First-principles data

With rev-vdW-DF2, we obtain for the band of the Si-Ge stretch of GeH3 bonded to Si (mixed with the motion of the slab's own bonds; 2 modes per cell) at the reacting site after the step Ge2H6(g) → GeH3* + GeH3* (at the two atoms of one dimer (bare Si and bare Si)) on (001) face of silicon (2×1 structure, rest of the surface covered with H) (lateral cell size 2.4 nm²) (remark: the product may have lower forms; less sure, as it couples to atoms that were held) an intensity-weighted mean harmonic frequency of 400 cm⁻¹.